Calculated properties

BaAg(SeO3)2 (C2/c) was studied in r²SCAN, where its electron effective mass equals 5.50 m_e.